DFT results

## zinc-blende BeS [F-43m], Bi substituting for Be, 3.7% Bi
HSE06 results
theoretical widest gap in the density of states around E_F: 2.116 eV
theoretical occupied-unoccupied gap: 0.000 eV
observed: undoped BeS (F-43m): band gap 5.5 eV